- hexagonal Sc<sub>2</sub>Si<sub>3</sub> (P6/mmm): DFT-r2SCAN density ρ 3.24 g cm⁻³, E<sub>compound</sub> − E<sub>competing</sub> phases 125 meV/atom, cohesive energy per atom 4.98 eV/atom, density of states at the Fermi energy 0.43 per eV per atom
- tetragonal V<sub>2</sub>MoO<sub>6</sub> (P4<sub>2</sub>/mnm): DFT-HSE06 calculated lowest direct bandgap 0.19 eV
- rhombohedral Bi<sub>3</sub>Cu<sub>9</sub>Cd<sub>3</sub>SnS<sub>13</sub> (R3): DFT-HSE06 volume per atom 21.1 Å³ per atom
- CaGeO<sub>3</sub> wollastonite(10-1) slab (P-1): DFT-r2SCAN E<sub>vac</sub> − E<sub>VBM</sub> 5.97 eV
- tetragonal AgMnSe<sub>2</sub> (I-42d): DFT-r2SCAN density ρ 5.33 g cm⁻³, E<sub>compound</sub> − E<sub>competing</sub> phases 66 meV/atom, cohesive energy per atom 3.26 eV/atom, density of states at the Fermi energy 0.41 per eV per atom
- BaSi(PO4)2 (C2/m): DFT-r2SCAN largest principal value of the r2SCAN BTE lattice thermal conductivity tensor at 600 K 4.30 W/(m·K)
- tetragonal Hg<sub>2</sub>GeS<sub>2</sub> (P-4m2): r²SCAN+rVV10 volume per atom 24.8 Å³ per atom
- rhombohedral InAlO<sub>3</sub> (R3c): DFT-r2SCAN ΔE<sub>f</sub> -2.53 eV/atom
- rhombohedral SrTi<sub>2</sub>SnO<sub>6</sub> (R32): DFT-r2SCAN total magnetic moment per atom 0.00 Bohr magnetons per atom
- Heusler Ru<sub>2</sub>TaAl: DFT-r2SCAN modulus of rigidity 150 GPa, Young's modulus E 378 GPa
- HgCdO2 (C2/m): DFT-r2SCAN r2SCAN electronic dielectric constant 5.46
- cubic WRe<sub>2</sub>Si (Fm-3m): DFT-HSE06 ΔE<sub>f</sub> -0.10 eV/atom